According to r2SCAN+rVV10, TlCeMgS3 in Pnma, orthorhombic has an absolute value of the spin moment μS at the Ce site (SOC included) of 0.98 μB and a net spin moment with SOC of 0.99 μB per formula unit.
At the r2SCAN+U level, RbTl2PuCl6 in P21/c shows an absolute value of the spin moment μS at the Pu site (SOC included) of 4.55 μB and a net spin moment with SOC of 4.85 μB per formula unit.
According to r2SCAN, ScRuSbO6 in P4_2nm, tetragonal has an absolute value of the spin moment μS at the Ru site (SOC included) of 1.15 μB.
At the r2SCAN+rVV10 level, Gd2GeAt2 in R-3m, rhombohedral shows an absolute value of the spin moment μS at the Gd site (SOC included) of 7.04 μB.
At the r2SCAN level, Fe6NiIr in P4/mmm, tetragonal shows an absolute value of the spin moment μS at the Ni site (SOC included) of 1.08 μB, an absolute value of the spin moment μS at the Ir site (SOC included) of 0.78 μB and a net spin moment with SOC of 18.70 μB per formula unit.
According to r2SCAN+U, KW3Cl9 in P-31m, trigonal has an absolute value of the spin moment μS at the W site (SOC included) of 1.52 μB.
At the r2SCAN+U level, FeCmTeO6 in P-31c, trigonal shows an absolute value of the spin moment μS at the Fe site (SOC included) of 4.01 μB, a size of the spin moment μS per curium atom with spin-orbit interaction included of 6.27 μB and a net spin moment with SOC of 1.84 μB per formula unit.
According to r2SCAN+U, RaFe2AmO5 in P4/nmm, tetragonal has an absolute value of the spin moment μS at the Am site (SOC included) of 5.35 μB and a net spin moment with SOC of 1.00 μB per formula unit.
According to r2SCAN+rVV10, LaPaTe4 in P2_1/m, monoclinic has an absolute value of the spin moment μS at the Pa site (SOC included) of 0.85 μB.
At the r2SCAN level, Pu2ClF6 in Immm, orthorhombic shows an absolute value of the spin moment μS at the Pu site (SOC included) of 3.86 μB and a net spin moment with SOC of 8.67 μB per formula unit.
At the r2SCAN+rVV10 level, CsRbNpS3 in C2/c shows an absolute value of the spin moment μS at the Np site (SOC included) of 2.70 μB and a net spin moment with SOC of 2.88 μB per formula unit.
At the r2SCAN level, Hf3TiZn2 in P4/mmm, tetragonal shows an absolute value of the spin moment μS at the Ti site (SOC included) of 1.19 μB.
At the r2SCAN level, Am3SbO3 in C2/m, monoclinic shows an absolute value of the spin moment μS at the Sb site (SOC included) of 0.23 μB and a net spin moment with SOC of 17.81 μB per formula unit.
At the r2SCAN level, Ni3Pt4Cu in Pmma, orthorhombic shows an absolute value of the spin moment μS at the Ni site (SOC included) of 0.99 μB, an absolute value of the spin moment μS at the Pt site (SOC included) of 0.34 μB and a net spin moment with SOC of 4.16 μB per formula unit.
At the r2SCAN+rVV10 level, LiCe5Te8 in C2, monoclinic shows an absolute value of the spin moment μS at the Ce site (SOC included) of 1.03 μB and a net spin moment with SOC of 0.99 μB per formula unit.
At the r2SCAN level, Hf2Mn2Si2C in C2/m, monoclinic shows an absolute value of the spin moment μS at the Mn site (SOC included) of 1.61 μB.